Computed values

r²SCAN gives Cd2MgSe3 (Cmc2_1, no. 36) a bulk modulus of 51 GPa. r2SCAN, from the Fermi surface gives Mo2Hf (Fd-3m, no. 227) a mean free-carrier plasma frequency ω_pl of 5.13 eV. LDA gives a (021) slab of ScGe2 (Cmcm, no. 63) a surface energy σ of 1.42 J/m^2. r²SCAN predicts that Zr6N5 (C2/m, no. 12) has an enthalpy of formation of -1.80 eV/atom. r2SCAN+rVV10 gives gamma-PbCsI3 a density ρ of 5.13 g cm⁻³, an energy relative to competing phases of 26 meV/atom and an atomization energy per atom of 2.82 eV/atom. perturbation theory (r2SCAN) predicts that CuBe2GaS4 (I-42m) has an optical dielectric constant (AMSET input) of 6.0. r2SCAN+rVV10 predicts that Au2Sb (P-3m1, no. 164) has a magnetization M of 0.00 Bohr magnetons per atom. r2SCAN+U gives V4CrFe3O16 (C2, no. 5) a magnetization M of 0.00 Bohr magnetons per atom. r²SCAN gives a (11-20) slab of Ba3RhC3N3 (P6_3/m, no. 176) a surface energy σ of 0.53 J/m^2. r2SCAN+D4 predicts that zircon-type ScPO4 (I41/amd) has an enthalpy of formation of -3.22 eV/atom. Slack's formula on r2SCAN's elastic constants gives Sr6CdZr(BO3)6 (R-3) a κ_L (Slack, 300 K) of 2.54 W/m·K. r²SCAN predicts that VK2Te3O12 (R-3m, no. 166) has a density ρ of 4.63 g cm⁻³, an energy relative to competing phases of 0 meV/atom and an atomization energy per atom of 4.19 eV/atom. HSE gives Hg3MgSe4 (P-43m, no. 215) a calculated band gap of 0.76 eV. r²SCAN predicts that GaCo2Fe8 (C2/m, no. 12) has an atomic volume of 11.8 Å3/atom. r²SCAN gives V5Ge3 (P6_3/mcm, no. 193) a bulk modulus of 124 GPa. r²SCAN predicts that Cu2CdGeTeSe3 (Cm) has a magnetization M of 0.00 Bohr magnetons per atom. r²SCAN gives FeMn4Ge (C2/m, no. 12) an atomic volume of 13.4 Å3/atom. r²SCAN predicts that L12 AlCu3 has an atomic volume of 12.1 Å3/atom. r2SCAN+rVV10 predicts that orthorhombic Ba2SiO4 (Pnma, no. 62) has a density ρ of 5.52 g cm⁻³, an energy relative to competing phases of -83 meV/atom and an atomization energy per atom of 6.26 eV/atom. Experiment gives it a density of 5.4 g/cm³. phonons at Γ and the response to a field (r2SCAN+rVV10) predicts that Zn2CaTe3 (Cc, no. 9) has a relative permittivity ε_r (static, AMSET input) of 9.4 and a polar phonon effective energy ħω_eff of 24 meV. r2SCAN+rVV10 predicts that a (112) slab of InAgGeS4 (I-4, no. 82) has a surface energy σ of 0.64 J/m^2. r²SCAN gives the (001) surface of YSiH (Cmcm) a work function φ of 3.44 eV. r2SCAN, from the optical spectrum gives Ta2Zr4C5 (C2/m, no. 12) a free-carrier plasma frequency ω_p of 3.76 eV. an optimally tuned hybrid with spin-orbit coupling gives ZnGeTeO6 (P312) a calculated band gap of 4.79 eV. r²SCAN gives Sn2FeLa6 (P-62m, no. 189) an enthalpy of formation of -0.47 eV/atom. r²SCAN predicts that a (111) slab of Sc2PbTe4 (P2/m, no. 10) has a surface energy σ of 0.26 J/m^2. r2SCAN+rVV10 gives In5Bi2Te (Cm) an atomic volume of 29.1 Å3/atom. r²SCAN predicts that TaMg2N3 (Cmc2_1, no. 36) has a lattice thermal conductivity along the a axis at room temperature from the Boltzmann transport equation with r2SCAN of 30.89 W/m·K, a κ_ph(300 K) parallel to b from the Peierls–Boltzmann equation at the r²SCAN level of 32.52 W/m·K, a r2SCAN BTE lattice thermal conductivity along c at room temperature of 38.45 W/m·K, a thermal-conductivity-weighted median phonon mean free path at room temperature from r2SCAN BTE calculations of 179.2 nm, a r2SCAN-BTE orientationally averaged lattice thermal conductivity at room temperature in the isotopically pure limit of 34.71 W/m·K and a 4ph scattering rate Γ_4ph normalised by the total rate for heat-carrying modes at room temperature (BTE with r2SCAN force constants) of 2.2 %. r²SCAN gives a (11-20) slab of CuSiAsS (R3m, no. 160) a valence band maximum below the vacuum level of 5.00 eV. vdW-DF-cx predicts that Bi2Sr2S5 (P-3m1, no. 164) has an atomic volume of 26.2 Å3/atom. r²SCAN predicts that SnZnBa (P6_3/mmc, no. 194) has a shear elastic modulus of 29 GPa and a Young's modulus of 70 GPa. r2SCAN+rVV10 gives a (10-12) slab of Rb2S2 (P-62m, no. 189) a surface energy σ of 0.35 J/m^2.